DFT results

| formula | system | method | remark | result |
|---|---|---|---|---|
| H<sub>3</sub>PO<sub>4</sub>-mediated hydrolytic scission of the Si–O bond in aqueous SiF<sub>3</sub>-OZr(OH)<sub>3</sub> (a molecular model of zirconium silicate) | 3 further explicit waters, etchant at 1 mol/L, associative path | ωB97M-V/SMD//B3LYP-D4 | this method missed its lab check; the metal has fewer neighbors than in many solids, so may react far more easily than its film; the metal may hold too few waters; forms with a further bridge, which can be much lower, were left out | Gibbs free energy of activation ΔG‡ at 25 °C for the greatest climb from the reactants or any previously reached minimum (whether or not on the path) 42.7 kJ/mol; base-10 logarithm of the per-bond Eyring rate in s⁻¹ at 25 °C and an etchant concentration of 1 mol L⁻¹ 5.3 |
| the aqueous cleavage of the Si-O bond of Si(OH)2F-OH by F⁻ with NH4⁺ | 3 further explicit waters, etchant at 1 mol/L, its parts already together, associative path | LC-ωPBE-D3(BJ)/SMD//B3LYP-D4 | this method missed its lab check | Gibbs energy of activation at 25 °C taken as the largest increase from the reactants or any preceding minimum 56.3 kJ/mol; log10 of the pseudo-first-order Eyring rate constant per bond in s⁻¹ at 25 °C and 1 mol/L preassociated etchant 2.9 |
| aqueous cleavage of the Si-O bond of Si(OH)2-O in the ring Si(OH)2O(SiH2O)3 (a cluster model of SiO2) by OH⁻ with N(CH3)4⁺ | 3 further explicit waters, etchant at 1 mol/L, its parts already together, associative path | ωB97M-V/C-PCM//B3LYP-D4 | this method missed its lab check | Gibbs energy of activation at 25 °C taken as the largest increase from the reactants or any preceding minimum 49.0 kJ/mol; log10 of the pseudo-first-order Eyring rate constant per bond in s⁻¹ at 25 °C and 1 mol/L preassociated etchant 4.2 |
| Si-N bond breaking by 2 HF (aqueous, Si3N4 cluster model Si(NH<sub>2</sub>)(OH)<sub>2</sub>-NH<sub>2</sub>) | 3 further explicit waters, etchant at 1 mol/L, its parts already together, an alternative to the lowest path found, associative path | PBE0-D3(BJ)/SMD//B3LYP-D4 | this method missed its lab check; ωB97M-V's Si-N barriers are far below those from measured etch rates | Gibbs energy of activation at 25 °C taken as the largest increase from the reactants or any preceding minimum 45.1 kJ/mol |